First-principles data

r²SCAN on r²SCAN+rVV10 geometries predicts that a freestanding anatase (I41/amd) TiO2 (101) slab with 6 cation layers (2×1 lateral cell (39 Å²), no adsorbates, 1 substitutional Zn at Ti sites and 1 V_O, dopants in the subsurface cation layer) (remark: the same calculation in r2SCAN+rVV10 missed its lab check) has an E_seg (vs. film center, < 0 favorable) of -0.182 eV per Zn.